DFT results

We ran r²SCAN on Ba₂Pd₆GaP [R3̄m] and found that its avg. Bader charge (Ba) is 1.33 e, its avg. Bader charge (Pd) is -0.46 e, its avg. Bader charge (Ga) is 0.37 e and its avg. Bader charge (P) is -0.28 e.